DFT results

* Sr3MgIrO6 (R-3c), at 300 K: DFT (r2SCAN) heat-carrier mean free path (median) 17 nm, median heat-carrier speed 2.9 km/s, median τph (heat carriers) 5.3 ps